Simulation summary

When Be-alloyed rock-salt MgO containing 2 Be in place of Mg per 16 formula units (one quasi-random cell, (001) film at 0% biaxial strain, space group Cm, pseudocubic axes a ≤ b) is calculated with r2SCAN+rVV10 (remark: not checked against measurements; includes local shifts around the defects), the mean Mg polar displacement ⟨u<sub>a</sub>⟩ is 0.026 Å, the site-averaged Mg polar displacement δ<sub>b</sub> is 0.011 Å, the site-averaged Mg polar displacement δ<sub>c</sub> is 0.026 Å and the ionic polarisation (point-charge model, formal valences) is 19.7 μC/cm2.

When rock-salt MgO with 1 Be for Mg in 16 formula units ((001) film at -1% biaxial strain, space group Cm, pseudocubic axes a ≤ b) is calculated with PBEsol (remark: not checked against measurements; includes local shifts around the defects), the mean Mg polar displacement ⟨u<sub>a</sub>⟩ is 0.015 Å, the site-averaged Mg polar displacement δ<sub>b</sub> is 0.015 Å, the site-averaged Mg polar displacement δ<sub>c</sub> is 0.019 Å and the ionic polarisation (point-charge model, formal valences) is 10.4 μC/cm2.

We ran r2SCAN+rVV10 on a coherent, periodic multilayer of rock-salt-type MgO and BeO with layers parallel to (001) (7 and 1 cation planes in turn, stress-free, space group P21, pseudocubic axes a ≤ b) (remark: not checked against measurements; functionals give different space groups) and found that its mean Mg polar displacement ⟨u<sub>a</sub>⟩ is 0.000 Å, its site-averaged Mg polar displacement δ<sub>b</sub> is 0.036 Å, its site-averaged Mg polar displacement δ<sub>c</sub> is 0.000 Å and its ionic polarisation (point-charge model, formal valences) is 13.5 μC/cm2.

When a coherent, periodic multilayer of rock-salt-type MgO and BeO with layers parallel to (001) (5 and 1 cation planes in turn, stress-free, space group P21, pseudocubic axes a ≤ b) is calculated with PBEsol (remark: not checked against measurements; functionals give different space groups), the mean Mg polar displacement ⟨u<sub>a</sub>⟩ is 0.000 Å, the site-averaged Mg polar displacement δ<sub>b</sub> is 0.051 Å, the site-averaged Mg polar displacement δ<sub>c</sub> is 0.000 Å and the ionic polarisation (point-charge model, formal valences) is 17.8 μC/cm2.

When Be-alloyed rock-salt MgO containing 1 Be in place of Mg per 16 formula units ((111) film clamped to the lattice of TiN, space group Cm, pseudocubic axes a ≤ b ≤ c) is calculated with PBEsol (remark: not checked against measurements; includes local shifts around the defects), the mean Mg polar displacement ⟨u<sub>a</sub>⟩ is 0.018 Å, the site-averaged Mg polar displacement δ<sub>b</sub> is 0.018 Å, the site-averaged Mg polar displacement δ<sub>c</sub> is 0.018 Å and the ionic polarisation (point-charge model, formal valences) is 11.2 μC/cm2.

When rock-salt MgO with 4 Be for Mg in 16 formula units (one quasi-random cell, (111) film at -1% biaxial strain, space group P1, pseudocubic axes a ≤ b ≤ c) is calculated with PBEsol (remark: not checked against measurements; for one orientation of the dopants; includes local shifts around the defects), the mean Mg polar displacement ⟨u<sub>a</sub>⟩ is 0.043 Å, the site-averaged Mg polar displacement δ<sub>b</sub> is 0.047 Å, the site-averaged Mg polar displacement δ<sub>c</sub> is 0.071 Å and the ionic polarisation (point-charge model, formal valences) is 48.9 μC/cm2.

When rock-salt MgO with 2 Be for Mg in 16 formula units (one quasi-random cell, (111) film clamped to the lattice of VN, space group P1, pseudocubic axes a ≤ b ≤ c) is calculated with r2SCAN+rVV10 (remark: not checked against measurements; includes local shifts around the defects), the mean Mg polar displacement ⟨u<sub>a</sub>⟩ is 0.024 Å, the site-averaged Mg polar displacement δ<sub>b</sub> is 0.024 Å, the site-averaged Mg polar displacement δ<sub>c</sub> is 0.008 Å and the ionic polarisation (point-charge model, formal valences) is 18.1 μC/cm2.